First-principles data

Pb7S5Se2 in P-1, (110) surface, 8.2 Å film by DFT-r2SCAN -> surface energy 0.37 J m⁻²
TaMoSi in Pnma, no. 62, (100)-oriented surface, 10.2 Å thick film by DFT-r2SCAN -> surface energy 3.15 J m⁻²
MgCdZnSe3 in P63mc, no. 186, (10-10)-oriented surface, 10.8 Å thick film by r²SCAN+D3(BJ) -> E_vac − E_VBM 5.92 eV
TaVP2O10 in P4mm, no. 99 by DFT-r2SCAN -> volume per atom 11.6 Å³/atom